Calculated properties

1. Al1 Ba1 H1 Sn1 (P3m1, #156): PET-OMat-S (machine-learned potential) B0 39 GPa
2. In3 Sc2 (P4/m, #83), (100) surface, 17.7 Å thin film: HISS calculated bandgap energy 0.00 eV
3. RuIn2 (P4/mmm), Ag substituting for In, 1 in 16: DFT-PBEsol ΔE_sub 0.72 eV
4. neptunium monoselenide (Fm-3m, #225), (001) surface, 11.4 Å thin film: DFT-PBEsol surface formation energy 0.85 J m⁻²
5. RbO4I (I41/a): DFT-PBEsol (remark: doubtful: two programs disagree under PBEsol) formation energy from the elements -0.62 eV/atom
6. Ag1 Au3 Ca2 Ge2 S4 Se4 (P2, #3): DFT-PBEsol (remark: doubtful: it relaxed to a cell whose proportions differ from the given one's by over 8%) orientationally averaged effective hole mass (harmonic average) 0.514 m_0, formation energy referenced to the C2 phases of CaAu2GeS2Se2 and CaAg2GeS2Se2 4.682 meV/atom
7. Au10 Bi1 Zn2 (P-1, #2): DFT-HSE06 density of states within about 0.4 eV of the Fermi energy 0.280 states/eV per atom
8. trinickel aluminide (Pmmn, #59), (100) surface, 8.1 Å thin film: DFT (LDA) (remark: doubtful: it includes the strain energy of another functional's geometry) surface formation energy 2.33 J m⁻²
9. Pt7 V1 (I4/mmm, #139), (100) surface, 7.8 Å thin film: DFT-r2SCAN calculated bandgap energy 0.00 eV
10. Mo1 Si2 Zr2 (P4/mbm, #127), In atom occupying a Si lattice site, 1 in every 12 substituted: DFT-r2SCAN lattice parameter along the a axis 6.771 angstrom, unit-cell parameter c 3.805 angstrom, mean dopant-site bond length (CN = 9) 2.796 angstrom, change in average atomic volume 1.888 %
11. Ba2 Sr1 Zn1, slab model of the (110) surface, approximately 8 Å thick, with Ca on the outermost Ba sites: DFT-PBEsol density of states within about 0.2 eV of the Fermi energy 1.342 states/eV per atom
12. CoNiInSb (Pmma): SevenNet-0 (machine-learned potential) Hill shear modulus 32.44 GPa, E_VRH 89.06 GPa, νH 0.373, polycrystalline longitudinal elastic wave velocity vl 4.342 km s⁻¹, polycrystalline shear wave velocity 1.955 km s⁻¹, Debye temperature from elastic wave velocities 253.7 K
13. 3R beta-CuCNS, Ge atom occupying a N lattice site, 1 in every 13 substituted: DFT-r2SCAN ΔE_sub 3.66 eV
14. Ge7Si4C (Cm), neutral Ge vacancy (site 2 of 7), 36-atom cell, from the pure elements: DFT-r2SCAN E_f 2.10 eV
15. Y3In3ZrTe8 (R-3m), La substituting for Y, 1 in 6: DFT-r2SCAN calculated energy separation between the highest filled and lowest empty states 0.000 eV
16. BaSr2Sc2O6 (I4/mmm): SevenNet-l3i5 (machine-learned potential) softest optical mode frequency at q = 0 (negative if unstable) 49.82 cm^-1
17. As2 In7 P5 (I-4m2, #119), Zn atom occupying an In lattice site (site 2 of 4), 1 in every 14 substituted: PET-MAD-S 1.6+D3(BJ) (machine-learned potential) ΔE_sub 0.53 eV
18. Cr2 Mo1 W3 (P4/mmm, #123), (101) surface, 5.8 Å thin film: DFT-r2SCAN work function φ 4.22 eV
19. C1 Co1 Cu1 La2 (P4/mmm, #123): DFT-PBEsol density of states within about 0.4 eV of the Fermi energy 0.620 states/eV per atom
20. Cd1 Cs2 S2 (Ibam, #72): DFT-HSE06 lattice parameter along the a axis 7.489 angstrom, length of lattice vector b 13.96 angstrom, unit-cell parameter c 6.788 angstrom
21. oxovanadium(V) phosphate, neutral vanadium vacancy in a sheet, 28-atom supercell: DFT-HSE06 calculated max. energy gap near EF 1.755 eV, calculated energy separation between the highest filled and lowest empty states 1.755 eV, net spin magnetisation per cell 1 μB, maximum spin magnetic moment on a single atom 0.385 μB
22. Y2CuAl3 (Cm), (010) surface, 11.1 Å film: DFT-PBEsol work function φ 3.88 eV
23. Co2 Ni3 Pd2 (Imm2, #44), (100) surface, 5.1 Å thin film: DFT-r2SCAN magnetization M 1.05 Bohr magnetons per atom
24. Fe1 S1 Se1 (P21/c, #14), (010) surface, 13.8 Å thin film: r²SCAN+rVV10 E_vac − E_CBM 4.81 eV